Simulation summary

LAK on r²SCAN geometries predicts that an O atom (bonded to 2 In and 2 Zn; 3.65 Å from the defect) at interstitial H (charge -1; as H on metal; nearest metals Zn at 1.7 Å, Zn at 1.9 Å, In at 2.3 Å, Zn at 2.5 Å and Zn at 3.1 Å) in In-Ga-Zn oxide (amorphous, 5:1:6 metal atomic ratio) (remark: such values missed their lab check; a learned potential made the glass; usually not the lowest form at this charge; includes a lasting rearrangement of the glass) has an electric quadrupole coupling constant C_Q of the O-17 nucleus of -2.21 MHz.
r²SCAN ΔSCF predicts that Ge replacing Al neighboring Zr replacing Al in 2H-aluminium nitride (charge 0, atom: N with 3 Al at 1.80 to 2.00 Å and 1 Zr at 2.01 Å, 2.0 Å from the defect) (remark: such values missed their lab check) has a N 1s core-level shift relative to the perfect crystal of -1.47 eV, a N 1s initial-state CLS vs. defect-free bulk of -1.17 eV and a final-state contribution to the N 1s core-level shift relative to the perfect crystal of -0.30 eV.
r²SCAN predicts that an O atom (bonded to 3 In; 2.91 Å from the defect) at an O vacancy holding one H (charge -1; as H on metal; the missing O was bonded to 3 In and 1 Ga; nearest metals Ga at 1.7 Å, In at 1.9 Å, In at 2.4 Å, In at 2.5 Å and In at 3.6 Å) in In-Ga-O in the amorphous phase (In:Ga at. ratio 3:1) (remark: such values missed their lab check; a learned potential made the glass; it may ionize in a larger cell; metals trap two of the electrons, and in HSE06 such forms are almost never as stable as charge +1) has an electric quadrupole coupling constant C_Q of the O-17 nucleus of 3.88 MHz and a η<sub>Q</sub> of 0.77.
r²SCAN+rVV10//rev-vdW-DF2 gives CH<sub>2</sub>NH<sub>2</sub>* → CH<sub>2</sub>NH* + H* on the Al-terminated D0₂₃ ZrAl<sub>3</sub>(110) surface (remark: the same calculation in rev-vdW-DF2 missed its lab check) an activation energy from the adsorbed reactant of 1.52 eV.
PBEsol ΔSCF on r²SCAN+rVV10 geometries gives a Si atom (bonded to 3 O and C) of intact adsorbed (3-aminopropyl)triethoxysilane on bare Ru(0001) (coverage 0.63 per nm²) (remark: not checked against measurements) a core-level Si 2p3/2 binding-energy shift (relative to Si bonded to 3 O and C in gaseous APTES, after adding the adsorbate-free surface's work function) of 0.88 eV.
HSE06-D3(BJ)//r²SCAN+rVV10 with a ωB97M-V cluster correction predicts that the etch step (*O)3Si(OH) + HF(g) + NH3(g) → (*O)3SiF + H2O(g) + NH3(g) (HF replacing OH, with NH3 as the proton's relay) on a-SiO<sub>2</sub> with 2.1 OSiMe3/nm² and 2.1 OH/nm² (at the Si that starts bonded to O at 1.60, O at 1.61, O at 1.62 and O at 1.65 Å, whose 1.62 Å bond breaks, 1.45 nm² cell) (remark: not checked against measurements; a proton is already shared or passed in the adsorbed state; one patch of a glass that a learned potential made; one site of one small amorphous model) has an energy change on co-adsorbing the two unreacted molecules (negative means bound) of -1.31 eV.
transition-state theory with Eckart tunneling on ωB97M-V//ωB97X-D3(BJ) predicts that the gas-phase ligand exchange WBr5 + GeH4 → WHBr4 + GeH3Br (remark: not checked against measurements; strong spin-orbit coupling is left out) has a log₁₀ reaction probability per collision (100 °C, high-pressure limit) of -13.2, a log₁₀ reaction probability per collision (200 °C, high-pressure limit) of -11.4, a log₁₀ reaction probability per collision (300 °C, high-pressure limit) of -10.2 and a log₁₀ reaction probability per collision (400 °C, high-pressure limit) of -9.3.
r²SCAN ΔSCF on r²SCAN+rVV10 geometries gives an N atom (bonded to 3 Si, and to Hf of the surface) of intact adsorbed trisilylamine on amorphous HfO<sub>2</sub> with a surface fluorine density of 6.7 nm⁻² (coverage 0.84 per nm²) (remark: its lab check passed, but had no case like this; one small patch, and a learned potential made the glass; the surface is metastable, as it has a lower form) a N 1s core ionization energy (relative to the vacuum level of the surface with no adsorbate, calibrated using one experimental peak) of 404.51 eV.
HSE06-D3(BJ)//r²SCAN+rVV10 predicts that the reaction Zn* + 2 Cl* + 2 H(Me2amd)(g) → Zn vacancy + Zn(Me2amd)2(g) + 2 HCl(g) (Me2amd = N,N'-dimethylacetamidinate) at a top Zn atom (originally bonded to 4 Cl) on δ-ZnCl2(100) (1.82 nm² cell) (remark: r2SCAN+rVV10 missed its lab check on which materials etch) has an overall ΔE per removed atom of 3.93 eV.
RPBE//rev-vdW-DF2 predicts that SiHF(a) → SiF(a) + H(a) on CoSi<sub>2</sub>(110)-Co/Si has an activation energy from the adsorbed reactant of 0.15 eV.
ωB97M-V//r²SCAN+rVV10 gives SiH2(NEt2)2 adsorbed on bare β-Si3N4(0001) (coverage 0.67 per nm², reacted: split into SiC8H21N2 (on N and Si) and H (on Si), 1 Si-H bond opened) (remark: not checked against measurements; the surface is metastable, as it has a lower form; other products may be lower) a ΔE<sub>ads</sub>, reactive, from the gas phase (exothermic < 0) of -5.51 eV.
r²SCAN+rVV10 predicts that a surface Mo atom (bonded to 10 Mo, and to 2 O of the adsorbate; 0.2 Å above the adsorbate-free surface's top heavy atom) beside intact adsorbed 2,2,6,6-tetramethyl-3,5-heptanedione (enol) on pristine Mo(110) (coverage 0.65 per nm²) has a min. Mo-Mo bond distance of 2.68 Å, a length of the longest molybdenum–molybdenum bond of 3.21 Å, a shortest Mo–O bond length to the adsorbate of 2.16 Å and a largest Mo(surface)–O(adsorbate) bond distance of 2.29 Å.
HSE predicts that Ni replacing Al in alpha-aluminium oxide (No. 167) (charge -1, spin 1, about C3 symmetry, nucleus: O with 3 Al at 1.81 to 1.92 Å and 1 Ni at 1.98 Å, 1.98 Å from the atom with the most spin, mean of 6 alike) has a p-orbital spin population in the atom's PAW sphere of 0.037 electrons.
r²SCAN-D4//ωB97X-D3(BJ) (ωB97X-V for some structures) gives the gas-phase oxidative addition of HBr to Ru(C<sub>6</sub>H<sub>6</sub>) to form RuH(C<sub>6</sub>H<sub>6</sub>)Br (remark: the same calculation in ωB97M-V missed its lab check on transition metals' reaction enthalpies) a 298 K reaction enthalpy of -271.8 kJ mol⁻¹.
LDA on r²SCAN+rVV10 geometries gives a free-standing ZrO<sub>2</sub> slab (parent phase: polar orthorhombic Pca21, orientation: (011), cation layers: 8) (polar axis c, with 2 H2O taken up on each face per 38 Å² cell) (remark: the same calculation in r2SCAN+rVV10 missed its lab check; includes the effect of the field from its faces' net charge; the bare film is only metastable; it may have no barrier to the lower form; only metastable) a binding energy per adsorbed H<sub>2</sub>O relative to the pristine film (negative for favorable binding) of -1.868 eV.
r²SCAN predicts that an O monovacancy neighboring the H interstitial in bixbyite scandium(III) oxide (charge +1, C1 symmetry, local vibrational mode: the 3rd highest of 3) (remark: the H fills the vacancy) has a proportion of the vibrational mode's kinetic energy localised on the hydrogen of the defect of 0.90 and an angular deviation from ⟨110⟩ of the motion of the hydrogen atom in the defect of 14 °.
RPBE//PBE0-D3(BJ) predicts that the gas-phase reaction CF2C(OH)CHC(CF3)OH → CF3C(O)CHC(CF2)OH + H (remark: not checked against measurements) has a ΔH_298K of reaction of 247.8 kJ mol⁻¹.
r²SCAN+rVV10 predicts that a parallel bilayer of WGe2N4 sliding from AbBcBbA BcCaCcB to AbBcBbA CaAbAaC stacking (sites lettered from the bottom, anions in capitals) has a lattice constant set equal to that of the freestanding monolayer of 2.997 Å.
r²SCAN+rVV10 gives one NO molecule in amorphous Si<sub>36</sub>O<sub>75</sub>H<sub>6</sub> cell representing SiO<sub>2</sub> with one OH per six silicon atoms (at one cell's bottleneck, in a ring of 7 Si and 7 O atoms, centred 2.02 Å from the nearest atom of the undisturbed glass, closest contact O to H 2.38 Å) (remark: not checked against measurements; the glass is a bond-switching model; the search can miss sites where the gas takes an electron or reacts; the top is approximate, as no saddle converged) a bottleneck energy of the easiest permeation path through the glass, relative to the permeant in vacuum of 0.76 eV, a migration energy E<sub>m</sub> (deepest site to the peak of the lowest-barrier path across the glass) of 1.13 eV and a ZPE correction to the permeation barrier of 0.05 eV.
PBEsol on HSE06 geometries predicts that Co replacing Hf in ordered Hf<sub>0.5</sub>Zr<sub>0.5</sub>O<sub>2</sub> (No. 7) (polar orthorhombic phase, Hf and Zr in alternate (001) planes, charge +1, spin 1, about C1 symmetry, nucleus: O with 2 Hf at 2.01 to 2.23 Å and 1 Zr at 2.16 Å, 4.01 Å from the atom with the most spin) (remark: a lower, rearranged state exists; the ground state is unsure; another electronic state than HSE06's) has a Fermi contact hyperfine coupling a<sub>iso</sub> of ¹⁷O of -2.45 MHz, an anisotropic ¹⁷O hyperfine coupling constant b (A∥ = a + 2b) of -4.57 MHz, a ¹⁷O nuclear quadrupole coupling e²Qq/h of 1.47 MHz and a Voronoi spin population of the atom of 0.056 electrons.
r²SCAN on HSE06 geometries gives N on O's site next to Zr on La's site in hexagonal La2O3 (P-3m1) (charge +3, spin 1/2, on the O site with 4 La at a mean 2.39 Å, about C1 symmetry, nucleus: Zr with 5 O at 2.08 to 2.17 Å and 1 N at 2.25 Å, part of the defect, 2.25 Å from the atom with the most spin) (remark: the isotropic part is numerically unsure by about 3 MHz; the isotropic part lacks core polarization; in a test radical the isotropic part was over 25% off the all-electron value) an isotropic hyperfine parameter a for zirconium-91 of 3.98 MHz.
PBEsol on HSE06 geometries gives Mg replacing Si neighboring antisite Si on the C sublattice in 4H-carborundum (4H polytype, charge +1, spin 1/2, on the hexagonal site of Si and the quasi-cubic site of C, about Cs symmetry, nucleus: Mg with 6 C at 1.97 to 2.59 Å and 5 Si at 2.32 to 2.54 Å, part of the defect, 2.46 Å from the atom with the most spin) (remark: this charge is never the stable one; the isotropic part lacks core polarization) an isotropic HFCC of magnesium-25 of 0.81 MHz and a ²⁵Mg axial hyperfine parameter b (A∥ = a + 2b) of -0.31 MHz.
PBEsol ΔSCF on HSE06 geometries gives an N atom (bonded to 1 H at 1.01 Å and 2 Si at 1.72 to 1.73 Å; bonded to the added H; 0.4 Å into the amorphous Si3N4 from the interface) at interstitial H (charge 0; spin moment 1 μB; 0.3 Å into the Si from the interface) in a stack of Si<sub>3</sub>N<sub>4</sub>/Si(001) (remark: atoms' shifts narrowly missed their lab check; one small model of the interface; the H stays a proton, with its electrons on the stack's own atoms) a N 1s binding-energy shift excluding final-state screening, vs. the same atom with no defect of -0.05 eV and a core-hole screening contribution to the N 1s shift with respect to the same atom in the absence of the defect of 0.26 eV.
r²SCAN predicts that polar orthorhombic (Pca21) Hf0.25Zr0.75O2 with Sc on 12.5% of the cation sites and compensating vacancies on 3.12% of the O sites (stress-free, one quasi-random Zr21Hf7Sc4O62 cell, uniform polarization reversal with the polar and spacer layers swapping roles) (remark: not checked against measurements) has a ferroelectric switching barrier of 30.6 meV per formula unit, an energy offset of the reversed-polarization state from the starting state, without dopant migration of 25.1 meV per formula unit and a half of the polarisation reversal 2P_s along the c-axis of 38.3 μC/cm2.